Relaxed structures from a DFT study of these cases:
- an O vacancy with 2 N in place of 2 O beside it near the interface of orthorhombic Hf0.5Zr0.5O2(100) on amorphous Al2O3
- an O vacancy near the interface of orthorhombic Hf0.5Zr0.5O2(100) on amorphous Al2O3

They can include metastable forms and reference structures, such as a clean host or a free molecule. Learned potentials proposed many of the starting structures, and made any amorphous part.

A periodic cell (Al54Hf25N2O178Zr25, charge +1, net moment 1 μB), relaxed in r2SCAN:
284
Lattice="11.3069 0 0 0.0483 11.343 0 0 0 24.4208" pbc="T T T"
O 6.21 1.583 0.115
O 7.105 3.966 0.09
O 3.624 8.186 0.104
O 7.498 8.708 0.11
O 4.489 10.767 0.092
O 1.392 3.412 0.171
O 4.688 4.477 0.229
O 8.62 6.128 0.154
O 10.07 10.093 0.369
O 8.937 2.174 0.456
O 11.127 6.452 0.516
O 1.811 10.993 0.52
Zr 6.421 11.084 0.944
Zr 4.142 6.388 1.048
Zr 1.912 1.652 1.143
Zr 8.869 4.27 1.148
Zr 11.094 8.331 1.215
Hf 1.077 5.071 1.417
Hf 9.865 0.626 1.539
Hf 5.543 3.04 1.466
Hf 7.541 7.224 1.493
Hf 3.246 9.733 1.454
O 3.788 1.817 1.809
O 8.168 10.949 1.964
O 10.654 4.022 2.061
O 1.544 8.593 2.053
O 5.929 6.173 2.224
O 9.44 7.93 2.41
O 0.406 1.143 2.495
O 2.797 5.642 2.528
O 5.083 10.214 2.471
O 7.312 3.413 2.583
O 6.062 1.217 2.722
O 3.863 8 2.72
O 1.633 3.396 2.787
O 8.371 5.679 2.786
O 10.576 10.28 2.838
O 0.372 6.395 3.1
O 7.093 8.545 3.104
O 2.64 10.945 3.117
O 9.383 1.762 3.21
O 4.877 3.942 3.223
Zr 4.344 0.647 3.722
Zr 8.803 9.672 3.695
Zr 11.14 2.901 3.78
Zr 2.11 7.434 3.776
Zr 6.593 5.133 3.86
Hf 7.551 1.855 4.084
Hf 3.071 4.093 4.112
Hf 9.876 6.383 4.064
Hf 5.321 8.664 4.074
Hf 0.797 10.913 4.083
O 3.174 2.027 4.632
O 0.93 8.872 4.626
O 7.703 11.12 4.621
O 9.993 4.35 4.656
O 5.434 6.621 4.693
O 0.143 1.29 5.135
O 2.41 5.833 5.131
O 9.208 8.11 5.088
O 4.683 10.399 5.123
O 6.925 3.546 5.212
O 5.808 1.31 5.41
O 1.304 3.56 5.405
O 8.089 5.848 5.377
O 3.542 8.141 5.357
O 10.349 10.391 5.41
O 8.84 2.039 5.828
O 11.123 6.579 5.804
O 6.611 8.859 5.807
O 2.077 11.092 5.833
O 4.335 4.29 5.853
Zr 1.955 1.8 6.405
Zr 8.737 4.099 6.414
Zr 4.228 6.375 6.393
Zr 11.004 8.65 6.373
Zr 6.513 10.903 6.387
Hf 9.988 0.637 6.71
Hf 0.953 5.156 6.71
Hf 7.764 7.433 6.706
Hf 3.262 9.712 6.713
Hf 5.489 2.889 6.772
O 6.087 6.271 7.249
O 3.784 1.712 7.312
O 10.579 3.988 7.291
O 1.537 8.595 7.266
O 8.323 10.843 7.293
O 2.724 5.671 7.719
O 0.458 1.122 7.751
O 7.269 3.417 7.804
O 9.529 7.964 7.761
O 5.045 10.219 7.804
O 8.449 5.692 7.99
O 3.911 7.964 7.952
O 10.666 10.217 8.001
O 6.122 1.18 8.132
O 1.614 3.396 8.053
O 0.361 6.288 8.445
O 9.397 1.773 8.488
O 4.892 4.032 8.489
O 7.173 8.55 8.459
O 2.69 10.816 8.506
Zr 11.104 2.884 9.047
Zr 6.621 5.184 9.02
Zr 2.102 7.422 8.97
Zr 8.892 9.72 9.034
Zr 4.365 0.583 9.075
Hf 3.073 4.097 9.339
Hf 5.366 8.629 9.345
Hf 0.816 10.855 9.3
Hf 9.88 6.403 9.353
Hf 7.618 1.871 9.453
O 5.395 6.616 9.812
O 0.887 8.825 9.893
O 7.758 11.171 9.941
O 3.295 2.047 9.965
O 10.041 4.364 9.982
O 0.187 1.234 10.331
O 2.403 5.797 10.253
O 6.939 3.596 10.411
O 9.261 8.129 10.423
O 8.083 5.857 10.547
O 3.472 8.148 10.538
O 4.755 10.354 10.567
O 10.308 10.457 10.627
O 1.334 3.523 10.722
O 5.841 1.32 10.969
O 6.697 8.864 11.066
O 2.053 10.969 11.147
O 8.916 2.035 11.167
O 4.327 4.357 11.172
O 11.101 6.62 11.196
Zr 1.923 1.61 11.512
Zr 4.128 6.448 11.602
Zr 11.042 8.771 11.641
Zr 8.67 4.138 11.663
Zr 6.649 10.794 11.673
Hf 0.866 5.116 11.912
Hf 7.884 7.363 11.965
Hf 5.291 2.954 12.11
Hf 3.325 9.55 12.062
Hf 10.101 0.654 12.179
O 6.011 6.611 12.36
O 10.516 4.115 12.64
O 3.505 1.99 12.734
O 2.42 6.007 12.739
O 1.51 8.6 12.748
O 8.477 10.778 12.767
O 0.492 1.651 12.959
O 7.112 3.212 12.969
O 8.365 5.662 13.134
O 9.66 8.085 13.141
O 11.127 10.379 13.122
N 3.982 7.957 13.263
O 5.669 10.881 13.476
O 7.331 8.353 13.722
O 9.535 1.96 13.89
O 1.443 3.906 13.898
Al 5.695 7.599 13.929
O 2.936 10.529 13.863
Al 11.055 3.001 13.953
Al 2.25 7.253 14.025
O 4.451 3.804 14.098
Al 8.718 9.498 14.082
Al 2.938 2.881 14.179
Al 1.245 9.973 14.188
Al 8.007 2.647 14.345
O 0.351 6.386 14.449
Al 10.211 7.336 14.744
Al 7.752 5.633 14.791
O 6.001 5.991 14.843
Al 6.406 0.053 14.97
Al 4.201 10.073 15.068
Al 4.498 5.136 15.216
O 7.034 1.63 15.323
O 2.831 5.876 15.327
O 1.654 8.469 15.256
O 8.167 4.033 15.422
Al 1.03 5.004 15.39
O 10.105 9.023 15.398
O 7.861 10.418 15.363
O 2.365 2.103 15.548
N 5.412 8.629 15.455
O 10.876 3.869 15.593
O 0.809 10.997 15.639
O 8.927 6.595 15.728
O 5.005 0.061 15.977
Al 1.647 0.94 16.539
O 3.258 9.927 16.571
Al 11.066 9.95 16.581
Al 9.442 3.898 16.689
Al 2.243 8.612 16.948
O 4.447 4.847 16.962
Al 7.339 1.907 17.063
Al 6.157 8.138 17.106
Al 8.28 10.227 17.058
O 9.093 2.232 17.249
O 1.224 5.251 17.214
O 7.899 8.575 17.442
Al 2.969 5.661 17.517
O 6.67 6.416 17.455
O 9.872 10.842 17.48
Al 4.33 10.998 17.585
O 7.308 0.248 17.727
O 6.479 3.183 17.713
Al 8.587 6.834 17.697
O 0.448 1.4 17.774
O 3.157 7.383 17.775
O 0.758 9.145 17.803
O 2.769 0.631 17.885
Al 5.968 4.8 17.889
O 9.047 5.031 17.982
O 5.361 9.42 18.01
Al 10.095 1.137 18.286
O 10.357 7.138 18.256
Al 0.252 5.854 18.589
O 5.069 0.347 19.04
Al 1.629 1.101 19.192
O 3.143 5.354 19.327
Al 0.061 8.333 19.301
Al 6.883 0.139 19.446
O 1.252 7.008 19.477
O 5.887 4.876 19.652
O 8.013 6.767 19.72
Al 5.043 9.195 19.693
O 10.215 2.166 19.78
O 1.698 2.861 19.751
O 10.892 4.765 19.799
Al 3.085 7.245 19.788
O 8.838 0.212 19.922
O 5.029 7.451 19.886
O 3.26 9.201 19.885
Al 9.078 5.131 19.975
O 0.525 11.188 19.972
O 9.836 8.897 20.133
O 8.129 3.717 20.334
Al 3.074 3.889 20.266
Al 6.334 6.401 20.329
O 6.846 1.639 20.37
O 4.465 2.84 20.382
Al 0.111 3.227 20.425
O 6.459 10.053 20.375
O 2.746 0.556 20.532
Al 4.421 1.09 20.478
Al 6.292 3.365 20.547
Al 8.625 2 20.63
Al 10.255 10.588 20.651
Al 2.063 10.244 20.755
O 0.832 8.942 20.968
Al 8.918 7.691 21.146
O 9.334 5.992 21.585
O 3.049 7.177 21.808
O 4.996 0.31 21.984
O 2.53 4.308 21.951
O 7.75 8.691 22.04
O 0.236 2.772 22.13
O 6.418 6.227 22.073
Al 6.32 10.33 22.119
O 6.265 3.493 22.335
O 8.766 2.054 22.395
O 0.475 6.361 22.444
Al 0.28 8.119 22.41
O 2.776 10.107 22.43
O 10.289 10.58 22.401
O 5.297 8.902 22.524
Al 2.134 5.912 22.65
Al 3.595 8.565 22.8
Al 1.808 2.995 22.928
O 9.878 7.997 22.912
Al 3.634 0.146 23.123
Al 6.582 7.774 23.092
Al 10.068 6.007 23.3
O 2.739 1.613 23.405
Al 10.201 2.476 23.409
Al 6.057 4.967 23.421
Al 8.845 9.586 23.401
O 7.447 10.888 23.379
Al 7.355 2.47 23.457
O 10.036 4.227 23.78
O 0.818 8.951 23.829
Al 0.244 10.691 23.814
O 11.141 1.11 24.239
O 5.919 6.685 24.325
O 2.415 5.844 24.38

A periodic cell (Al54Hf25N2O178Zr25, charge +2), relaxed in r2SCAN:
284
Lattice="11.3069 0 0 0.0483 11.343 0 0 0 24.4208" pbc="T T T"
O 6.205 1.564 0.098
O 7.102 3.95 0.055
O 3.613 8.169 0.107
O 7.466 8.724 0.135
O 4.484 10.755 0.098
O 1.391 3.399 0.168
O 4.682 4.464 0.229
O 8.607 6.126 0.15
O 10.066 10.08 0.373
O 8.964 2.162 0.471
O 11.119 6.445 0.516
O 1.811 10.972 0.523
Zr 6.432 11.05 0.916
Zr 4.135 6.369 1.045
Zr 1.915 1.636 1.132
Zr 8.863 4.252 1.135
Zr 11.097 8.323 1.218
Hf 1.069 5.059 1.407
Hf 9.872 0.611 1.534
Hf 5.541 3.015 1.453
Hf 7.537 7.213 1.496
Hf 3.25 9.714 1.46
O 3.789 1.798 1.812
O 8.173 10.938 1.97
O 10.651 4.013 2.059
O 1.549 8.572 2.06
O 5.925 6.165 2.231
O 9.443 7.91 2.413
O 0.416 1.121 2.491
O 2.796 5.62 2.523
O 5.094 10.188 2.475
O 7.314 3.393 2.558
O 6.07 1.195 2.702
O 3.867 7.981 2.737
O 1.637 3.377 2.781
O 8.372 5.661 2.785
O 10.594 10.248 2.838
O 0.38 6.379 3.106
O 7.104 8.521 3.126
O 2.652 10.916 3.129
O 9.398 1.743 3.211
O 4.883 3.92 3.219
Zr 4.362 0.618 3.711
Zr 8.816 9.649 3.692
Zr 11.152 2.877 3.765
Zr 6.595 5.113 3.848
Zr 2.121 7.405 3.778
Hf 7.559 1.827 4.055
Hf 3.077 4.067 4.1
Hf 9.881 6.363 4.056
Hf 5.33 8.638 4.086
Hf 0.812 10.882 4.079
O 3.186 2 4.634
O 10.008 4.329 4.649
O 0.959 8.844 4.645
O 7.719 11.097 4.629
O 5.444 6.595 4.701
O 0.167 1.261 5.131
O 2.426 5.805 5.135
O 9.228 8.084 5.094
O 4.699 10.373 5.144
O 6.949 3.516 5.184
O 5.809 1.287 5.371
O 1.317 3.534 5.406
O 8.098 5.826 5.376
O 3.565 8.108 5.402
O 10.372 10.357 5.407
O 8.86 2.009 5.817
O 4.351 4.27 5.848
O 11.138 6.548 5.816
O 6.623 8.829 5.831
O 2.094 11.051 5.856
Zr 1.972 1.766 6.39
Zr 8.769 4.073 6.381
Zr 4.247 6.343 6.404
Zr 11.036 8.614 6.37
Zr 6.526 10.885 6.377
Hf 10.007 0.605 6.687
Hf 5.513 2.86 6.726
Hf 0.985 5.132 6.703
Hf 7.78 7.407 6.704
Hf 3.277 9.675 6.749
O 3.806 1.692 7.321
O 10.605 3.973 7.289
O 6.104 6.245 7.253
O 1.56 8.541 7.308
O 8.354 10.784 7.287
O 0.476 1.089 7.747
O 2.752 5.63 7.732
O 7.285 3.393 7.755
O 9.55 7.931 7.769
O 5.078 10.174 7.849
O 6.176 1.133 8.032
O 8.485 5.656 7.982
O 3.916 7.936 8.049
O 10.706 10.169 7.995
O 1.633 3.359 8.051
O 9.432 1.752 8.46
O 4.93 3.968 8.493
O 0.406 6.256 8.475
O 7.192 8.481 8.511
O 2.718 10.79 8.534
Zr 4.418 0.572 9.042
Zr 11.112 2.868 9.029
Zr 6.671 5.143 8.995
Zr 2.13 7.358 9.019
Zr 8.922 9.677 9.012
Hf 3.112 3.996 9.316
Hf 9.906 6.359 9.346
Hf 0.832 10.84 9.276
Hf 7.635 1.876 9.368
Hf 5.392 8.575 9.415
O 5.409 6.524 9.83
O 7.784 11.161 9.9
O 3.247 1.972 9.959
O 10.043 4.335 9.974
O 1.005 8.818 9.953
O 0.193 1.207 10.325
O 7.078 3.588 10.332
O 2.504 5.702 10.28
O 9.328 8.096 10.431
O 8.104 5.868 10.555
O 4.757 10.331 10.627
O 10.341 10.418 10.598
O 5.826 1.346 10.721
O 1.334 3.52 10.745
O 3.585 8.033 10.754
O 6.745 8.868 11.113
O 8.908 1.981 11.152
O 4.416 4.165 11.225
O 11.189 6.602 11.203
O 2.062 10.949 11.18
Zr 1.887 1.629 11.514
Zr 4.218 6.185 11.592
Zr 11.075 8.748 11.642
Zr 6.709 10.86 11.582
Zr 8.671 4.107 11.652
Hf 0.932 5.115 11.965
Hf 7.954 7.373 11.953
Hf 3.222 9.581 12.028
Hf 10.089 0.632 12.152
Hf 5.293 2.664 12.219
O 5.989 6.676 12.362
O 10.529 4.131 12.628
O 8.515 10.7 12.705
O 3.415 1.957 12.798
O 2.526 6.091 12.785
O 1.573 8.567 12.806
O 0.451 1.649 12.954
O 7.094 3.188 12.961
O 8.333 5.648 13.119
O 9.679 8.058 13.129
O 11.157 10.35 13.087
O 5.847 0.444 13.22
O 7.355 8.329 13.756
O 9.493 1.952 13.875
Al 11.017 2.995 13.945
O 1.417 3.951 13.873
Al 5.811 7.515 13.94
N 4.029 7.974 13.904
O 2.922 10.541 13.859
Al 8.681 9.519 14.086
Al 2.883 2.903 14.211
O 4.415 3.782 14.158
Al 2.222 7.219 14.195
Al 1.207 9.985 14.211
Al 7.973 2.634 14.365
O 0.367 6.411 14.489
Al 7.784 5.6 14.792
Al 10.201 7.356 14.754
Al 6.304 0.227 14.898
O 6.029 5.96 14.866
Al 4.477 5.136 15.245
N 4.948 8.531 15.246
Al 3.937 10.032 15.22
O 1.609 8.522 15.333
O 7.713 10.488 15.269
O 6.973 1.727 15.427
O 8.171 4.02 15.433
Al 0.981 4.977 15.43
O 2.765 5.811 15.404
O 10.032 9.061 15.371
O 2.2 2.152 15.54
O 10.844 3.851 15.592
O 0.731 11.032 15.625
O 8.931 6.584 15.72
O 4.887 0.028 15.874
Al 1.581 0.961 16.566
Al 10.968 10.004 16.578
Al 9.422 3.893 16.719
O 3.036 10.094 16.72
O 4.403 4.855 16.985
Al 5.962 8.062 16.954
Al 8.124 10.242 16.974
Al 7.304 1.948 17.142
Al 2.141 8.668 17.052
O 1.142 5.252 17.242
O 9.051 2.247 17.315
O 7.733 8.561 17.259
O 6.581 6.409 17.429
O 9.721 10.851 17.43
Al 2.901 5.671 17.51
Al 4.255 11.122 17.573
O 7.197 0.259 17.722
Al 8.495 6.86 17.683
O 0.372 1.322 17.807
O 6.408 3.18 17.833
O 3.09 7.402 17.764
O 0.629 9.198 17.827
O 5.269 9.422 17.83
O 2.789 0.871 17.891
Al 5.901 4.808 17.927
O 8.974 5.051 17.977
Al 10.014 1.098 18.345
O 10.272 7.163 18.26
Al 0.177 5.882 18.6
O 5.008 0.229 19.09
Al 1.588 1.147 19.213
O 3.087 5.38 19.324
Al 11.283 8.353 19.31
Al 6.878 0.118 19.458
O 1.189 7.045 19.457
Al 4.987 9.268 19.555
O 5.814 4.921 19.682
O 7.946 6.801 19.703
O 10.18 2.187 19.805
O 1.642 2.899 19.751
O 10.823 4.788 19.802
Al 3.038 7.273 19.78
O 4.975 7.518 19.836
O 3.193 9.237 19.816
O 8.829 0.231 19.883
Al 9.01 5.152 19.966
O 0.49 11.211 19.997
O 9.767 8.924 20.14
O 4.425 2.828 20.337
O 8.069 3.73 20.32
Al 3.041 3.902 20.251
Al 6.26 6.46 20.328
O 6.458 9.993 20.319
O 6.811 1.628 20.357
Al 0.064 3.261 20.444
O 2.703 0.574 20.539
Al 4.382 1.082 20.49
Al 6.24 3.373 20.509
Al 8.588 2.029 20.632
Al 10.234 10.596 20.672
Al 2.021 10.256 20.752
O 0.773 8.961 20.967
Al 8.866 7.703 21.146
O 9.274 6.004 21.577
O 3.003 7.19 21.789
O 2.519 4.306 21.946
O 4.987 0.274 21.964
O 0.219 2.776 22.138
O 6.365 6.248 22.068
O 7.71 8.699 22.057
Al 6.316 10.274 22.081
O 6.21 3.49 22.306
O 8.735 2.062 22.395
O 0.444 6.35 22.432
Al 0.252 8.109 22.405
O 2.757 10.101 22.418
O 10.251 10.587 22.415
O 5.27 8.891 22.54
Al 2.108 5.909 22.64
Al 3.569 8.558 22.801
Al 1.802 2.983 22.922
O 9.849 7.998 22.904
Al 3.633 0.126 23.122
Al 6.55 7.772 23.111
Al 10.038 6.004 23.291
O 2.741 1.601 23.397
Al 7.298 2.468 23.411
Al 10.185 2.466 23.413
Al 6.036 4.962 23.405
Al 8.831 9.589 23.407
O 7.427 10.878 23.354
O 10.02 4.224 23.769
O 0.805 8.937 23.821
Al 0.239 10.68 23.813
O 11.147 1.096 24.23
O 5.917 6.668 24.338
O 2.404 5.837 24.369

A periodic cell (Al54Hf25N2O178Zr25, charge +2), relaxed in r2SCAN:
284
Lattice="11.3069 0 0 0.0483 11.343 0 0 0 24.4208" pbc="T T T"
O 6.195 1.576 0.105
O 7.12 3.963 0.067
O 3.628 8.166 0.084
O 7.501 8.705 0.137
O 4.508 10.739 0.085
O 1.423 3.4 0.184
O 4.691 4.466 0.23
O 8.658 6.111 0.241
O 10.081 10.105 0.371
O 8.927 2.144 0.458
O 1.831 10.988 0.518
O 11.161 6.478 0.553
Zr 6.425 11.081 0.963
Zr 4.146 6.381 1.06
Zr 1.913 1.639 1.157
Zr 8.855 4.235 1.2
Zr 11.098 8.37 1.246
Hf 1.085 5.056 1.437
Hf 5.533 3.026 1.469
Hf 7.543 7.212 1.53
Hf 3.259 9.715 1.455
Hf 9.869 0.62 1.553
O 3.793 1.8 1.811
O 8.178 10.932 1.973
O 10.658 4.024 2.087
O 1.556 8.585 2.064
O 5.925 6.155 2.243
O 9.451 7.913 2.431
O 0.411 1.127 2.509
O 2.804 5.626 2.535
O 5.088 10.2 2.473
O 7.302 3.395 2.576
O 6.069 1.195 2.705
O 3.871 7.985 2.72
O 1.635 3.381 2.795
O 8.359 5.66 2.827
O 10.594 10.248 2.83
O 0.386 6.37 3.131
O 7.099 8.531 3.129
O 2.645 10.926 3.116
O 9.385 1.76 3.211
O 4.872 3.915 3.23
Zr 4.347 0.632 3.724
Zr 8.816 9.655 3.714
Zr 11.147 2.887 3.795
Zr 2.116 7.415 3.79
Zr 6.579 5.12 3.883
Hf 7.549 1.834 4.083
Hf 3.069 4.075 4.123
Hf 9.883 6.362 4.082
Hf 5.323 8.646 4.092
Hf 0.807 10.89 4.091
O 3.164 2.006 4.635
O 0.932 8.849 4.638
O 7.701 11.104 4.626
O 9.993 4.328 4.67
O 5.43 6.608 4.708
O 0.141 1.267 5.142
O 2.408 5.815 5.146
O 9.206 8.087 5.102
O 4.679 10.382 5.133
O 6.929 3.522 5.205
O 5.787 1.299 5.372
O 1.303 3.541 5.416
O 8.084 5.826 5.398
O 3.543 8.121 5.374
O 10.343 10.368 5.398
O 8.834 2.014 5.828
O 11.116 6.555 5.828
O 6.603 8.838 5.825
O 2.072 11.065 5.838
O 4.336 4.281 5.854
Zr 1.945 1.776 6.409
Zr 8.744 4.08 6.416
Zr 4.214 6.36 6.413
Zr 11.002 8.627 6.382
Zr 6.498 10.896 6.384
Hf 9.982 0.611 6.707
Hf 5.488 2.869 6.748
Hf 0.958 5.135 6.727
Hf 7.752 7.411 6.717
Hf 3.253 9.686 6.736
O 3.778 1.704 7.312
O 10.58 3.974 7.3
O 6.071 6.245 7.26
O 1.537 8.549 7.282
O 8.32 10.803 7.29
O 2.726 5.644 7.742
O 0.45 1.102 7.756
O 7.256 3.401 7.786
O 9.518 7.941 7.771
O 5.044 10.188 7.825
O 6.142 1.138 8.027
O 8.438 5.666 8.003
O 3.897 7.945 7.997
O 10.666 10.186 7.988
O 1.608 3.373 8.066
O 9.396 1.749 8.477
O 4.888 3.97 8.505
O 0.366 6.26 8.468
O 7.156 8.502 8.489
O 2.679 10.798 8.495
Zr 4.374 0.578 9.039
Zr 6.609 5.162 9.022
Zr 2.097 7.383 8.997
Zr 8.876 9.698 9.019
Zr 11.094 2.867 9.057
Hf 0.809 10.852 9.286
Hf 7.591 1.881 9.384
Hf 3.076 4.013 9.366
Hf 9.874 6.371 9.353
Hf 5.358 8.589 9.39
O 5.358 6.557 9.832
O 0.9 8.812 9.9
O 7.714 11.162 9.926
O 3.21 1.972 9.971
O 10.007 4.341 9.975
O 0.151 1.215 10.342
O 2.416 5.728 10.286
O 6.975 3.591 10.376
O 9.264 8.108 10.42
O 8.062 5.872 10.571
O 3.481 8.072 10.627
O 4.712 10.335 10.578
O 10.27 10.447 10.586
O 5.768 1.347 10.691
O 1.31 3.487 10.752
O 8.838 2.016 11.148
O 6.711 8.858 11.094
O 2.015 10.933 11.117
O 4.349 4.252 11.233
O 11.111 6.607 11.19
Zr 1.881 1.561 11.56
Zr 4.115 6.31 11.621
Zr 11.009 8.766 11.606
Zr 6.596 10.851 11.597
Zr 8.623 4.137 11.665
Hf 0.88 5.107 11.914
Hf 7.907 7.384 11.963
Hf 10.005 0.648 12.13
Hf 5.307 2.737 12.131
Hf 3.245 9.53 12.056
O 5.953 6.7 12.355
O 10.488 4.15 12.61
O 8.413 10.708 12.709
O 3.439 2.047 12.78
O 2.409 6.075 12.784
O 1.416 8.597 12.797
O 0.388 1.625 12.947
O 7.048 3.287 12.971
O 8.27 5.669 13.147
O 9.653 8.076 13.125
O 10.977 10.374 13.103
O 5.891 0.616 13.207
N 3.836 7.925 13.501
N 4.73 9.254 13.632
O 2.605 10.762 13.735
Al 5.715 7.681 13.823
O 7.371 8.278 13.844
O 9.422 2.021 13.853
Al 10.993 2.995 13.883
O 1.414 3.936 13.854
Al 2.05 7.274 14.102
Al 8.674 9.529 14.073
Al 2.926 2.976 14.205
O 4.417 3.916 14.201
Al 1.048 10.031 14.168
Al 7.924 2.741 14.365
O 0.315 6.386 14.477
Al 10.202 7.397 14.73
Al 7.68 5.748 14.811
Al 6.381 0.279 14.851
Al 3.879 10.361 14.861
O 5.911 6.261 14.962
Al 4.433 5.277 15.269
O 1.436 8.538 15.292
O 7.704 10.464 15.304
O 7.016 1.764 15.448
Al 0.983 4.968 15.402
O 2.727 5.913 15.418
O 10.005 9.088 15.399
O 10.875 3.789 15.519
O 8.112 4.13 15.458
O 2.321 2.174 15.561
O 8.919 6.66 15.688
O 0.702 11.053 15.65
O 4.917 0.091 15.773
O 3.28 9.842 16.413
Al 1.558 1.003 16.509
Al 9.487 3.853 16.603
Al 10.999 9.973 16.609
Al 2.159 8.65 16.93
O 4.43 4.984 17.027
Al 8.169 10.215 16.994
Al 7.322 1.943 17.157
O 1.128 5.19 17.234
O 9.066 2.26 17.295
Al 4.314 10.96 17.429
Al 2.85 5.686 17.546
O 6.875 6.248 17.508
Al 8.731 6.802 17.546
O 7.912 8.554 17.537
O 9.766 10.859 17.463
O 7.229 0.25 17.732
O 2.739 0.57 17.793
O 0.412 1.404 17.795
O 9.521 5.097 17.803
O 2.983 7.416 17.844
O 5.352 9.388 17.759
O 6.411 3.15 17.885
Al 6.301 7.916 17.875
O 0.756 9.26 17.851
Al 5.922 4.776 17.961
O 10.347 7.326 18.091
Al 10.059 1.132 18.308
Al 11.232 5.771 18.467
O 4.981 0.079 19.062
Al 1.622 1.075 19.164
Al 11.306 8.339 19.265
O 3.094 5.409 19.371
Al 6.968 0.113 19.47
O 1.015 6.899 19.456
O 5.598 7.668 19.521
Al 5.039 9.414 19.552
O 1.683 2.851 19.736
O 5.817 4.932 19.72
O 10.196 2.171 19.799
O 8.173 6.649 19.83
Al 2.743 7.24 19.805
O 8.838 0.22 19.919
O 3.309 9.098 19.899
O 10.817 4.791 19.953
O 0.519 11.17 19.977
O 9.845 8.886 20.205
O 6.809 1.628 20.33
O 4.435 2.801 20.303
O 8.084 3.724 20.318
Al 3.052 3.893 20.26
Al 9.094 5.119 20.34
Al 0.107 3.222 20.444
Al 6.451 6.406 20.369
O 6.532 10.043 20.359
O 2.75 0.515 20.468
Al 4.424 1.045 20.45
Al 6.237 3.361 20.525
Al 8.606 2.014 20.639
Al 2.077 10.217 20.741
Al 10.257 10.596 20.669
O 0.897 8.88 20.938
Al 8.966 7.689 21.273
O 3.04 7.149 21.755
O 9.256 5.978 21.857
O 4.999 0.269 21.952
O 2.528 4.288 21.951
O 0.237 2.756 22.144
O 6.361 6.244 22.091
O 7.741 8.679 22.073
Al 6.34 10.288 22.109
O 6.235 3.482 22.316
O 8.759 2.086 22.393
Al 0.3 8.129 22.421
O 2.791 10.095 22.407
O 10.32 10.61 22.407
O 0.477 6.37 22.474
O 5.297 8.874 22.504
Al 2.133 5.89 22.66
Al 3.597 8.546 22.778
Al 1.813 2.974 22.939
O 9.901 8.05 22.938
Al 3.653 0.126 23.126
Al 6.574 7.774 23.133
O 2.753 1.591 23.383
Al 10.204 2.47 23.435
Al 6.041 4.953 23.428
Al 8.844 9.599 23.438
O 7.453 10.883 23.37
Al 7.339 2.465 23.46
Al 10.117 5.998 23.453
O 0.839 8.964 23.835
Al 0.265 10.703 23.821
O 10.086 4.207 23.857
O 11.157 1.116 24.262
O 2.425 5.83 24.383
O 5.941 6.668 24.355
